First-principles data

C8H4MnO4 [P2/c]; r²SCAN+rVV10; vibrational free energy (50 K): 174 meV/atom; vibrational free energy (100 K): 173 meV/atom; vibrational free energy (200 K): 167 meV/atom; vibrational free energy (298 K): 158 meV/atom; vibrational free energy (600 K): 106 meV/atom; vibrational free energy (1000 K): -3 meV/atom
MnOF2 [P2_1/c]; r²SCAN+U; vibrational free energy (50 K): 52 meV/atom; vibrational free energy (100 K): 49 meV/atom; vibrational free energy (200 K): 35 meV/atom; vibrational free energy (298 K): 13 meV/atom; vibrational free energy (600 K): -97 meV/atom; vibrational free energy (1000 K): -298 meV/atom
Sr2Al(CO3)F5 [P21/c]; r2SCAN meta-GGA; vibrational free energy (50 K): 75 meV/atom; vibrational free energy (100 K): 73 meV/atom; vibrational free energy (200 K): 63 meV/atom; vibrational free energy (298 K): 45 meV/atom; vibrational free energy (600 K): -45 meV/atom; vibrational free energy (1000 K): -217 meV/atom
RhThSb [F-43m]; r²SCAN+rVV10; vibrational free energy (50 K): 21 meV/atom; vibrational free energy (100 K): 15 meV/atom; vibrational free energy (200 K): -11 meV/atom; vibrational free energy (298 K): -49 meV/atom; vibrational free energy (600 K): -208 meV/atom; vibrational free energy (1000 K): -479 meV/atom
Zr4SrN6 [Cmcm]; r2SCAN meta-GGA; vibrational free energy (50 K): 65 meV/atom; vibrational free energy (100 K): 63 meV/atom; vibrational free energy (200 K): 55 meV/atom; vibrational free energy (298 K): 39 meV/atom; vibrational free energy (600 K): -47 meV/atom; vibrational free energy (1000 K): -216 meV/atom
Mg2Ba2As2O [C2/m]; r2SCAN meta-GGA; vibrational free energy (50 K): 34 meV/atom; vibrational free energy (100 K): 29 meV/atom; vibrational free energy (200 K): 9 meV/atom; vibrational free energy (298 K): -22 meV/atom; vibrational free energy (600 K): -158 meV/atom; vibrational free energy (1000 K): -397 meV/atom
Eu3As2S8 [R-3c]; r²SCAN+rVV10; vibrational free energy (50 K): 33 meV/atom; vibrational free energy (100 K): 28 meV/atom; vibrational free energy (200 K): 7 meV/atom; vibrational free energy (298 K): -24 meV/atom; vibrational free energy (600 K): -162 meV/atom; vibrational free energy (1000 K): -404 meV/atom
BCl3 [P63/m]; r²SCAN+rVV10; vibrational free energy (50 K): 56 meV/atom; vibrational free energy (100 K): 50 meV/atom; vibrational free energy (200 K): 28 meV/atom; vibrational free energy (298 K): -3 meV/atom; vibrational free energy (600 K): -133 meV/atom; vibrational free energy (1000 K): -361 meV/atom
anti-Ruddlesden-Popper Ca4Sb2O; r²SCAN+rVV10; vibrational free energy (50 K): 32 meV/atom; vibrational free energy (100 K): 28 meV/atom; vibrational free energy (200 K): 9 meV/atom; vibrational free energy (298 K): -21 meV/atom; vibrational free energy (600 K): -155 meV/atom; vibrational free energy (1000 K): -391 meV/atom
monazite-type BiAsO4; r2SCAN meta-GGA; vibrational free energy (50 K): 66 meV/atom; vibrational free energy (100 K): 63 meV/atom; vibrational free energy (200 K): 51 meV/atom; vibrational free energy (298 K): 31 meV/atom; vibrational free energy (600 K): -67 meV/atom; vibrational free energy (1000 K): -252 meV/atom
CoP2 [P21/c]; r2SCAN meta-GGA; vibrational free energy (50 K): 61 meV/atom; vibrational free energy (100 K): 60 meV/atom; vibrational free energy (200 K): 54 meV/atom; vibrational free energy (298 K): 40 meV/atom; vibrational free energy (600 K): -42 meV/atom; vibrational free energy (1000 K): -206 meV/atom
Ni7Si [Fm-3m]; r2SCAN meta-GGA; vibrational free energy (50 K): 41 meV/atom; vibrational free energy (100 K): 39 meV/atom; vibrational free energy (200 K): 27 meV/atom; vibrational free energy (298 K): 5 meV/atom; vibrational free energy (600 K): -105 meV/atom; vibrational free energy (1000 K): -309 meV/atom
CuRb2Cl4 [Cmce]; r²SCAN+rVV10; vibrational free energy (50 K): 23 meV/atom; vibrational free energy (100 K): 17 meV/atom; vibrational free energy (200 K): -9 meV/atom; vibrational free energy (298 K): -47 meV/atom; vibrational free energy (600 K): -205 meV/atom; vibrational free energy (1000 K): -475 meV/atom
Na3POS3 [Cmc2_1]; r2SCAN meta-GGA; vibrational free energy (50 K): 48 meV/atom; vibrational free energy (100 K): 45 meV/atom; vibrational free energy (200 K): 29 meV/atom; vibrational free energy (298 K): 4 meV/atom; vibrational free energy (600 K): -112 meV/atom; vibrational free energy (1000 K): -324 meV/atom
CH3KN2O [Pbca]; r²SCAN+rVV10; vibrational free energy (50 K): 185 meV/atom; vibrational free energy (100 K): 184 meV/atom; vibrational free energy (200 K): 175 meV/atom; vibrational free energy (298 K): 163 meV/atom; vibrational free energy (600 K): 100 meV/atom; vibrational free energy (1000 K): -24 meV/atom
MnCa2N3 [P-1]; r2SCAN meta-GGA; vibrational free energy (50 K): 66 meV/atom; vibrational free energy (100 K): 65 meV/atom; vibrational free energy (200 K): 56 meV/atom; vibrational free energy (298 K): 39 meV/atom; vibrational free energy (600 K): -48 meV/atom; vibrational free energy (1000 K): -218 meV/atom
FeMgF6 [P-1]; r²SCAN+U; vibrational free energy (50 K): 56 meV/atom; vibrational free energy (100 K): 55 meV/atom; vibrational free energy (200 K): 44 meV/atom; vibrational free energy (298 K): 25 meV/atom; vibrational free energy (600 K): -71 meV/atom; vibrational free energy (1000 K): -255 meV/atom
Zr2TeS3 [C2/m]; r²SCAN+rVV10; vibrational free energy (50 K): 35 meV/atom; vibrational free energy (100 K): 32 meV/atom; vibrational free energy (200 K): 14 meV/atom; vibrational free energy (298 K): -14 meV/atom; vibrational free energy (600 K): -141 meV/atom; vibrational free energy (1000 K): -369 meV/atom
P-WCu2S4; r²SCAN+rVV10; vibrational free energy (50 K): 41 meV/atom; vibrational free energy (100 K): 38 meV/atom; vibrational free energy (200 K): 21 meV/atom; vibrational free energy (298 K): -6 meV/atom; vibrational free energy (600 K): -127 meV/atom; vibrational free energy (1000 K): -346 meV/atom
ZnCoPO5H [P-1]; r²SCAN+U; vibrational free energy (50 K): 108 meV/atom; vibrational free energy (100 K): 106 meV/atom; vibrational free energy (200 K): 98 meV/atom; vibrational free energy (298 K): 84 meV/atom; vibrational free energy (600 K): 9 meV/atom; vibrational free energy (1000 K): -140 meV/atom
Bi2RbBr7 [P-1]; r²SCAN+rVV10; vibrational free energy (50 K): 13 meV/atom; vibrational free energy (100 K): 2 meV/atom; vibrational free energy (200 K): -35 meV/atom; vibrational free energy (298 K): -84 meV/atom; vibrational free energy (600 K): -279 meV/atom; vibrational free energy (1000 K): -598 meV/atom
InPtY [P-62m]; r2SCAN meta-GGA; vibrational free energy (50 K): 20 meV/atom; vibrational free energy (100 K): 14 meV/atom; vibrational free energy (200 K): -13 meV/atom; vibrational free energy (298 K): -51 meV/atom; vibrational free energy (600 K): -213 meV/atom; vibrational free energy (1000 K): -488 meV/atom
Mn2YBaO5 [P4/nmm]; r²SCAN+U; vibrational free energy (50 K): 53 meV/atom; vibrational free energy (100 K): 51 meV/atom; vibrational free energy (200 K): 39 meV/atom; vibrational free energy (298 K): 20 meV/atom; vibrational free energy (600 K): -80 meV/atom; vibrational free energy (1000 K): -270 meV/atom
LiZnPS4 [I-4]; r2SCAN meta-GGA; vibrational free energy (50 K): 50 meV/atom; vibrational free energy (100 K): 47 meV/atom; vibrational free energy (200 K): 33 meV/atom; vibrational free energy (298 K): 11 meV/atom; vibrational free energy (600 K): -98 meV/atom; vibrational free energy (1000 K): -299 meV/atom
LaScTe3 [Pnma]; r²SCAN+rVV10; vibrational free energy (50 K): 20 meV/atom; vibrational free energy (100 K): 13 meV/atom; vibrational free energy (200 K): -15 meV/atom; vibrational free energy (298 K): -55 meV/atom; vibrational free energy (600 K): -220 meV/atom; vibrational free energy (1000 K): -500 meV/atom
hexagonal ZrO; r2SCAN meta-GGA; vibrational free energy (50 K): 62 meV/atom; vibrational free energy (100 K): 61 meV/atom; vibrational free energy (200 K): 53 meV/atom; vibrational free energy (298 K): 38 meV/atom; vibrational free energy (600 K): -46 meV/atom; vibrational free energy (1000 K): -214 meV/atom
Sr2GdO4 [Pbam]; r2SCAN meta-GGA; vibrational free energy (50 K): 45 meV/atom; vibrational free energy (100 K): 43 meV/atom; vibrational free energy (200 K): 30 meV/atom; vibrational free energy (298 K): 7 meV/atom; vibrational free energy (600 K): -102 meV/atom; vibrational free energy (1000 K): -305 meV/atom
IrCa3N3 [Cmcm]; r2SCAN meta-GGA; vibrational free energy (50 K): 55 meV/atom; vibrational free energy (100 K): 53 meV/atom; vibrational free energy (200 K): 42 meV/atom; vibrational free energy (298 K): 22 meV/atom; vibrational free energy (600 K): -77 meV/atom; vibrational free energy (1000 K): -264 meV/atom
SrFePO4F2 [P2_1/c]; r²SCAN+U; vibrational free energy (50 K): 75 meV/atom; vibrational free energy (100 K): 73 meV/atom; vibrational free energy (200 K): 63 meV/atom; vibrational free energy (298 K): 46 meV/atom; vibrational free energy (600 K): -41 meV/atom; vibrational free energy (1000 K): -210 meV/atom
GaCuTeS [Cc]; r2SCAN meta-GGA; vibrational free energy (50 K): 31 meV/atom; vibrational free energy (100 K): 26 meV/atom; vibrational free energy (200 K): 6 meV/atom; vibrational free energy (298 K): -25 meV/atom; vibrational free energy (600 K): -164 meV/atom; vibrational free energy (1000 K): -406 meV/atom
LuCsS2 [R-3m]; r²SCAN+rVV10; vibrational free energy (50 K): 28 meV/atom; vibrational free energy (100 K): 23 meV/atom; vibrational free energy (200 K): 0.0 meV/atom; vibrational free energy (298 K): -33 meV/atom; vibrational free energy (600 K): -178 meV/atom; vibrational free energy (1000 K): -430 meV/atom
L12 Pd3Y; r2SCAN meta-GGA; vibrational free energy (50 K): 23 meV/atom; vibrational free energy (100 K): 18 meV/atom; vibrational free energy (200 K): -5 meV/atom; vibrational free energy (298 K): -40 meV/atom; vibrational free energy (600 K): -191 meV/atom; vibrational free energy (1000 K): -451 meV/atom